Computed values

We ran LDA on S substituting for Te (next to 3 Ge and 3 Sb) in GeSb2Se2Te2 (Cm) (1 in 12) (remark: doubtful: it includes the strain energy of another functional's geometry) and found that its substitution energy E_sub is -0.19 eV.
When Ti-site vanadium (site 2 of 3) in Ti₄Mo₃Al₉ (P4/mmm) (substitution level 1/8) is calculated with MACE-MPA-0 (machine-learned potential), the substitution energy E_sub is 0.57 eV.
When Sn-site Bi (site 2 of 2) in ZrTiSn₂Se₈ (P3m1) (substitution level 1/6) is calculated with r2SCAN+rVV10, the substitution energy E_sub is 1.08 eV.
We ran PET-OMat-S (machine-learned potential) on Si-site Fe in Ta₂Si (I4/mcm) (substitution level 1/8) and found that its substitution energy E_sub is 1.06 eV.